compound & system & method & remark & result \\
\hline
a-SiO$_2$ with a surface OH coverage of 4.1 per nm² & reaction O-H* + MoCp2H2 → O-MoH(C5H5)2* + H2 (MoCp2H2 = bis(cyclopentadienyl)dihydridomolybdenum) at a full inhibitor layer of (dimethylamino)trimethylsilane (bound by SiMe3(NMe2) + H* → SiC3H9* + C2H7N; 2.8 per nm²), 1.45 nm² cell, gas at 10 Pa & transition-state theory on optB88-vdW//r2SCAN+rVV10 & not checked against measurements; from a constrained structure, not a true saddle; one patch of a glass that a learned potential made; the slab has a lower form; with estimated vibrations & log10 of the first-order rate constant for reaction of the adsorbed species, in s⁻¹, at 250 °C -21.1 \\
amorphous Si$_3$N$_4$ with 4.3×10¹⁴ cm⁻² NH$_2$ and 4.3×10¹⁴ cm⁻² NH & reaction Ru(tmm)(CO)3 → Ru(tmm)(CO)2* + CO (Ru(tmm)(CO)3 = tricarbonyl(trimethylenemethane)ruthenium) at a full inhibitor layer of 2,2,6,6-tetramethyl-3,5-heptanedione (enol) (bound by Hthd + NH2* → C11H19O2* + NH3; 1.7 per nm²), 1.16 nm² cell, gas at 10 Pa & transition-state theory on optB88-vdW//r2SCAN+rVV10 & not checked against measurements; from a constrained structure, not a true saddle; its edge-sharing tetrahedra may be unusually reactive; one patch of a glass that a learned potential made; the slab has a lower form; with estimated vibrations & log10 of the first-order rate constant for reaction of the adsorbed species, in s⁻¹, at 250 °C -36.5 \\
bare W(110) & reaction Hf(NMe2)4 → Hf(NMe2)3* + NMe2* (Hf(NMe2)4 = tetrakis(dimethylamido)hafnium), 1.13 nm² cell, gas at 10 Pa & transition-state theory on optB88-vdW//r2SCAN+rVV10 & r2SCAN+rVV10 missed its lab check on sticking probabilities; a higher saddle may lie on the way; with estimated vibrations & log10 of the first-order rate constant for reaction of the adsorbed species, in s⁻¹, at 250 °C 9.0 \\
a-Al$_2$O$_3$ with a surface OH coverage of 7.2 per nm² & reaction MoF6 → MoF5* + F* at a full inhibitor layer of butylphosphonic acid (bound by BuPO3H2 + OH* → PC4H10O3* + H2O; 5.4 per nm²), less one molecule per cell,, 1.11 nm² cell, gas at 10 Pa & transition-state theory on rev-vdW-DF2//r2SCAN+rVV10 & not checked against measurements; a higher saddle may lie on the way; an unconfirmed saddle; one patch of a glass that a learned potential made; the reference layer relaxed to a lower form; the slab has a lower form; with estimated vibrations & log10 of the first-order rate constant for reaction of the adsorbed species, in s⁻¹, at 400 °C 1.0 \\
a-HfO$_2$ with a surface OH coverage of 6.7 per nm² & reaction O-H* + Hf(MeCp)2Me(OMe) → O-Hf(MeCp)2Me* + MeOH (Hf(MeCp)2Me(OMe) = methoxo(methyl)bis(methylcyclopentadienyl)hafnium) at a full inhibitor layer of trimethoxy(propyl)silane (bound by Si(nPr)(OMe)3 + H* → SiC5H13O2* + CH4O; 2.5 per nm²), 1.19 nm² cell, gas at 10 Pa & transition-state theory on rev-vdW-DF2//r2SCAN+rVV10 & not checked against measurements; a structure isn't fully relaxed; from a constrained structure, not a true saddle; one patch of a glass that a learned potential made; with estimated vibrations & log10 of the first-order rate constant for reaction of the adsorbed species, in s⁻¹, at 250 °C -36.3 \\